| Formula | System | Method | Remark | Result |
|---|---|---|---|---|
| Ge(100)-(2×1), with one SH and one H on each dimer, and every SH on the same side of the row | In atom (in C2H6In; bonded to 2 C, and to 2 S of the surface) of the adsorbed product of the step S-H* + InMe3 → S-InMe2* + CH4, coverage 0.78 per nm² | HSE06 ΔSCF on r2SCAN+rVV10 geometries | its lab check passed, but had no case like this; its calibration, in a metal, may not carry over; the product may have lower forms | EB(In 3d5/2) (adsorbate-free surface E_vac = 0, calibrated to one experimental line) 449.32 eV |
| pristine CoSi2(111) terminated by a complete Si–Co–Si triple layer | In atom (in CH3In; bonded to C, and to 3 Si and 3 Co of the surface) of reacted InMe3 (split into CH3In (on Co and Si), CH3 (on Co and Si) and CH3 (on Si)), coverage 0.91 × 10¹⁴ cm⁻² | r2SCAN ΔSCF on r2SCAN+rVV10 geometries | its lab check passed, but had no case like this; its calibration, in a metal, may not carry over; other products may be lower | EB(In 3d5/2) (EF = 0, calibrated to one experimental line) 443.92 eV |
| bare bixbyite In2O3(111) | surface In atom (bonded to 5 O, and to N of the adsorbate; 1.0 Å below the adsorbate-free surface's top heavy atom; one of 2 alike) beside intact adsorbed HfCp(NMe2)3, coverage 0.56 per nm² | PBEsol ΔSCF on r2SCAN+rVV10 geometries | its lab check passed, but had no case like this; its calibration, in a metal, may not carry over; at best metastable, as a reacted form is lower | EB(In 3d5/2) (adsorbate-free surface E_vac = 0, calibrated to one experimental line) 449.38 eV |
| a-InGaZnO4 (6.9 OH/nm²) | surface In atom (bonded to 5 O; 3.8 Å below the adsorbate-free surface's top heavy atom) beside the adsorbed product of the step O-H* + O-AlMeCl* → (O)2AlCl* + CH4 (earlier: AlMe2Cl monomer binds at O-H and loses Me as CH4), coverage 0.86 × 10¹⁴ cm⁻² | HSE06 ΔSCF on r2SCAN+rVV10 geometries | its lab check passed, but had no case like this; one small patch, and a learned potential made the glass; the surface is metastable, as it has a lower form; its calibration, in a metal, may not carry over; the product may have lower forms | EB(In 3d5/2) (adsorbate-free surface E_vac = 0, calibrated to one experimental line) 449.27 eV |
| bare, unpassivated (110) InP | surface In atom (bonded to 3 P, and to O of the adsorbate; 0.5 Å below the adsorbate-free surface's top heavy atom) beside intact adsorbed iPrOH, coverage 0.68 × 10¹⁴ cm⁻² | PBEsol ΔSCF on r2SCAN+rVV10 geometries | its lab check passed, but had no case like this; its calibration, in a metal, may not carry over | EB(In 3d5/2) (adsorbate-free surface E_vac = 0, calibrated to one experimental line) 449.23 eV |
| Si(100)-(2×1), with one NH2 and one H on each dimer, and every NH2 on the same side of the row | In atom (in C2H6In; bonded to 2 C, and to 2 N of the surface) of the adsorbed product of the step N-H* + InMe3 → N-InMe2* + CH4, coverage 0.85 per nm² | PBEsol ΔSCF on r2SCAN+rVV10 geometries | its lab check passed, but had no case like this; its calibration, in a metal, may not carry over; the product may have lower forms | EB(In 3d5/2) (adsorbate-free surface E_vac = 0, calibrated to one experimental line) 448.38 eV |